According to DFT (PBEsol), substitutional Zn on the Pd site (next to 4 Co, 4 Fe and 4 Pd) in Co₂Fe₂NiPd₃ [#10] (1 in 12) has a density of electronic states g(E) within roughly 0.4 eV on either side of the Fermi level of 0.926 states/eV per atom, an electron spin polarization in an energy window around EF of -66.10 %, a net magnetic moment of the simulation cell (spin only) of 43.25 Bohr magnetons and a maximum spin magnetic moment on a single atom of 2.899 Bohr magnetons. At the DFT-LDA level, a neutral Mg-on-Y antisite in MgYSc2O [P4/mmm] (30-atom cell) shows a density of electronic states g(E) within roughly 0.4 eV on either side of the Fermi level of 0.774 states/eV per atom. At the DFT (PBEsol) level, Co₃Sc₄Zn [#123] shows a density of electronic states g(E) within roughly 0.4 eV on either side of the Fermi level of 0.587 states/eV per atom, an electron spin polarization in an energy window around EF of 6.56 % and a maximum spin magnetic moment on a single atom of 0.401 Bohr magnetons. At the TM level, Ti substituting for Sc in Sc4MoAl3 [I4/mmm] (5% Ti) (remark: doubtful: the average over energy may be far from the value at the Fermi level itself, and can even change the other way) shows a density of electronic states g(E) within roughly 0.4 eV on either side of the Fermi level of 0.584 states/eV per atom. At the r2SCAN+SOC level, a neutral Ir-site vacancy in Cu₃Ir₂Mo₃ [#155] (32-atom cell) shows a density of electronic states g(E) within roughly 0.4 eV on either side of the Fermi level of 0.692 states/eV per atom. At the r2SCAN meta-GGA level, Hf₂RuTa [#123] shows a density of electronic states g(E) within roughly 0.4 eV on either side of the Fermi level of 0.820 states/eV per atom. According to HSE06 hybrid DFT, silver gallium ditelluride [#160] has a density of electronic states g(E) within roughly 0.4 eV on either side of the Fermi level of 0.128 states/eV per atom. At the MS1 level, substitutional Si on the Sb site in Rh₄SbZn₃ [#139] (1 in 4) shows a density of electronic states g(E) within roughly 0.4 eV on either side of the Fermi level of 0.253 states/eV per atom.